DFT results

According to PET-OMat-S (machine-learned potential), trigonal AsIn6P3Sb2 in P3m1 has a lowest zone-center optical phonon frequency (negative if imaginary) of 23.29 cm^-1.